Calculated properties

Task: estimate the r²SCAN result for tetragonal LaCdAsO in P4/nmm.
Answer: electron effective mass 0.54 mₑ

Q: What does r²SCAN give for tetragonal MgMoO4 in I41/amd?
A: The electron effective mass is 1.80 mₑ.

Task: estimate the r²SCAN+rVV10 result for trigonal InGaSeS in P3m1.
Answer: electron effective mass 0.18 mₑ

Q: What does r²SCAN+rVV10 give for orthorhombic BaHoAgSe3 in Cmcm?
A: The electron effective mass is 0.64 mₑ.

Task: estimate the r²SCAN+rVV10 result for orthorhombic RbLaSiS4 in Pnma.
Answer: electron effective mass 2.00 mₑ

Q: What does r²SCAN+rVV10 give for RbMgScBr6 in P-31c?
A: The electron effective mass is 23.00 mₑ.

Task: estimate the r²SCAN result for trigonal Pr2O2Se in P-3m1.
Answer: electron effective mass 0.64 mₑ

Task: estimate the r²SCAN result for hexagonal Nd2OSeF2 in P63/m.
Answer: electron effective mass 1.20 mₑ

Task: estimate the r²SCAN+rVV10 result for Sc2TiTe4 in C2/m.
Answer: electron effective mass 0.84 mₑ

Q: What does r²SCAN+rVV10 give for Ca2LaAgTe4 in P2/m?
A: The electron effective mass is 0.45 mₑ.

Task: estimate the r²SCAN result for orthorhombic Cs3KAu4 in Pmmm.
Answer: electron effective mass 0.30 mₑ

Q: What does r²SCAN+rVV10 give for triclinic Er7C2NI12 in P-1?
A: The electron effective mass is 1.70 mₑ.

Task: estimate the r²SCAN+rVV10 result for orthorhombic Cd4Te3S in Pmm2.
Answer: electron effective mass 0.11 mₑ

Q: What does r²SCAN+rVV10 give for monoclinic Ru2OBr8 in C2/m?
A: The electron effective mass is 4.10 mₑ.

Task: estimate the r²SCAN result for trigonal LuGaTeO6 in P312.
Answer: electron effective mass 0.44 mₑ

Q: What does r²SCAN give for NaScSiO4 in Pnma?
A: The electron effective mass is 1.80 mₑ.